Calculated properties

We ran DD-PBE0 on HSE06 geometries on a N dopant on an O site in MgO in Fm-3m, no. 225 (0 charge state, S = 1/2, near-D3d symmetry) and found that its summed spin population Σρ(Mg) is 0.07 electrons, its summed spin population Σρ(N) is 0.80 electrons and its summed spin population Σρ(O) is 0.13 electrons.